Compound, Symmetry, System, Method, Remark, Result
Zr3CN2, P-6m2, "O substituting for N (site 1 of 2), 1 in 12", DFT (PBEsol), "doubtful: the average over energy may be far from the value at the Fermi level itself, and can even change the other way", DOS within ~0.4 eV of E_F 0.263 states/eV per atom
CuAu-type NbIr, -, "gadolinium-for-niobium substitution, site fraction 1/16", r2SCAN meta-GGA, -, DOS within ~0.4 eV of E_F 0.773 states/eV per atom; spin polarization near E_F 0.00 %; total spin moment per cell 7.22 Bohr magnetons; largest atomic spin magnetic moment 7.059 Bohr magnetons
tetragonal Ta2Nb2Mn, "I4/mmm, #139", "scandium-for-tantalum substitution, site fraction 1/10", r2SCAN+SOC, doubtful: it includes the strain energy of another functional's geometry, substitutional energy 0.83 eV
tetragonal Sr2Au, "I4/mcm, #140", "copper-for-gold substitution, site fraction 1/8", r2SCAN+SOC, -, DOS within ~0.4 eV of E_F 0.740 states/eV per atom
orthorhombic Zn2NBr (100), "Pna2_1, #33", 15.5 Å thick film, SOGGA, -, IP 5.63 eV
orthorhombic VCu3O6, "Cmc2_1, #36", -, DFT-LDA, doubtful: it includes the strain energy of another functional's geometry, E_form -1.25 eV per atom
orthorhombic Cs2IrOCl5 (001), "Cmcm, #63", 4.3 Å thick film, DFT (PBEsol), -, IP 6.07 eV
triclinic Pb8Hf4Ti4SeO23, "P1, #1", -, HSE06 hybrid DFT, -, calculated largest E_g near the Fermi energy 3.408 eV; calculated highest occupied to lowest unoccupied eigenvalue gap 3.408 eV
Y2CdGe2, P4/mbm, -, r2SCAN meta-GGA, -, DOS within ~0.4 eV of E_F 0.272 states/eV per atom
monoclinic AlSbSe4, "C2/m, #12", "neutral native aluminum interstitial, vs. pure elements, 36 atoms/cell", r2SCAN+D3(BJ)-ATM, doubtful: it includes the strain energy of another functional's geometry, formation energy E_f -2.64 eV
orthorhombic Pt3Ag5, "Cmmm, #65", -, HSE06 hybrid DFT, -, bulk modulus B 138 GPa
monoclinic MgNi6In5, "C2/m, #12", -, HSE06 hybrid DFT, doubtful: it includes the strain energy of another functional's geometry, E_form -0.23 eV per atom
trigonal Ba3Hf2MnO9, "P-3m1, #164", "neutral hydrogen at an interstitial site, vs. pure elements, 30 atoms/cell", r2SCAN+rVV10, doubtful: it includes the strain energy of another functional's geometry, formation energy E_f 0.55 eV
orthorhombic Mg5SSe4 (010), "Immm, #71", 10.8 Å thick film, rVV10, -, IP 5.33 eV
trigonal Mg2Al2Se3Te2, "P-3m1, #164", "2D slab, layer count 2", HISS, -, calculated bandgap energy 3.00 eV
orthorhombic W2B3, "Imm2, #44", -, HSE06 hybrid DFT, -, DOS within ~0.2 eV of E_F 0.215 states/eV per atom
tetragonal NbRuRhAl (110), "P4mm, #99", 4.2 Å thick film, r2SCAN+SOC, -, DOS within ~0.2 eV of E_F 0.668 states/eV per atom
monoclinic Fe2Au4Pd3, "C2/m, #12", -, PET-OMat-S (machine-learned potential), -, bulk modulus B 148 GPa
Sb3Se4, -, sheet, HSE06 hybrid DFT, doubtful, electron work function 4.55 eV
TaMnTe2, -, "neutral manganese-site vacancy in a sheet, 32-atom supercell", HSEsol, "doubtful: the k-mesh, or the interpolation on it, may be too coarse", total spin moment per cell 17 Bohr magnetons
SnGeSe4, -, 2D slab, DFT (PBEsol), -, DOS within ~0.4 eV of E_F 0.226 states/eV per atom
tetragonal Zr4Zn3Al, "P4/mmm, #123", -, r2SCAN meta-GGA, -, unit cell dimension a 3.124 Å; unit-cell parameter c 15.21 Å; theoretical density 6.579 g cm⁻³; mean nearest-neighbour (NN) spacing 2.903 Å; separation of the closest pair of atoms 2.884 Å
RuFeIr4, Pmmm, "neutral Ru vacancy, 36-atom cell, from the pure elements", r2SCAN meta-GGA, -, formation energy E_f 2.11 eV
trigonal Fe2Co2PtNi (10-10), "P-3m1, #164", 3.5 Å thick film, BEEF-vdW, -, electron work function 4.33 eV
tetragonal YRu4P2 (001), "P4_2/mnm, #136", 7.5 Å thick film, HSE06 hybrid DFT, -, calculated bandgap energy 0.00 eV
orthorhombic YAsO (100), "Imm2, #44", 3.9 Å thick film, SG4, -, IP 3.89 eV
monoclinic Rb2OsO2F4, "C2/m, #12", -, HSE06 hybrid DFT, -, calculated bandgap energy 3.22 eV
monoclinic Sc3Sb2Te, "C2/m, #12", -, r2SCAN+SOC, -, DOS within ~0.2 eV of E_F 0.382 states/eV per atom
monoclinic Ti2MnSe4S2, "C2/m, #12", -, rVV10, -, mean atomic volume 21.2 Å³ per atom
cubic MoCoGa (110), "F-43m, #216", 7.9 Å thick film, HISS, doubtful: it includes the strain energy of another functional's geometry, specific surface energy 2.91 J/m2
Ta4Mo3, P6/mmm, -, PET-MAD-S 1.6 (machine-learned potential), -, mean atomic volume 17.2 Å³ per atom
Pb3P2Se6, P-3, -, DFT (PBEsol), -, electron band mass 0.38 mₑ